Computed values

ordered Ta₁.₅Nb₀.₅O₅ (space group Pm) | PBE | volume 14.1 Å³ per atom
Cs₂AuSbCl₆ (space group P4/mmm), under an applied pressure of 3 GPa | optB88-vdW (remark: doubtful) | density of states at the Fermi level 0.120 states/eV per atom
beta-beryllium monoxide | GW (G0W0 from PBE) | theoretical smallest direct gap 9.981 eV; vs measured: BeO (P63mc): band gap 10.4 eV
MnFeCo₂Ni₄ (space group Pmm2), shear strain of +3% between the [010] and [001] directions | PBEsol | density of states within about 0.2 eV of the Fermi level 0.985 states/eV per atom | spin polarisation near the Fermi level -9.03 % | largest spin moment on one atom 2.894 μB | energy relative to the unstrained cell 4.522 meV/atom | shear stress 4.575 GPa
Hg₃Se₂Te (space group P3̄m1), constrained to the Pb₃Se₂Te lattice | r²SCAN | density of states within about 0.2 eV of the Fermi level 0.613 states/eV per atom
Ti₆C₅ (space group C2/m), constrained to the Hf₆C₅ lattice | rSCAN | density of states within about 0.4 eV of the Fermi level 0.457 states/eV per atom
NaLiO (space group P6₃/mmc) | SCAN | electron effective mass 0.45 electron masses
GeTiO4 (space group P21) | PBEsol | formation energy -2.36 eV per atom
KSrCO₃F (space group P6̄m2), +3% [0001] uniaxial strain | r²SCAN (remark: without LO-TO splitting) | highest zone-center phonon 1442 cm⁻¹
Rh7Ni2Zn3C3 (space group Pmma) | PBE | formation energy 0.11 eV per atom
SnPbSeTe (space group Pmn2₁), under an applied pressure of 3 GPa | B3LYP | theoretical smallest direct gap 1.456 eV
Au₄HfS₄ (space group I4̄2m) | PBEsol | theoretical band gap 0.00 eV
Cd₅ZnS₅Se (space group P3m1), under an applied pressure of 1 GPa | PBE | lattice constant a 4.134 Å | lattice constant c 20.40 Å | density 4.765 g/cm³ | mean distance to the nearest neighbour 2.524 Å | shortest distance from Zn to its first shell of neighbours 2.469 Å | longest distance from Zn to its first shell of neighbours 2.470 Å
GaNbS₄ (space group R3̄m) | optB88-vdW | density of states within about 0.2 eV of the Fermi level 0.350 states/eV per atom
K₅NiAs₂ (space group P6₃/mmc) | PBE | magnetic moment 0.13 μB per atom
ordered Sn₀.₅Ge₀.₅Se (space group R3̄m), +2.4% [112̄0] uniaxial strain | PBEsol | lattice constant c 19.84 Å | density 6.026 g/cm³ | mean distance to the nearest neighbour 2.842 Å | shortest distance from Se to its first shell of neighbours 2.806 Å | longest distance from Se to its first shell of neighbours 2.962 Å | mean transverse strain -0.727 %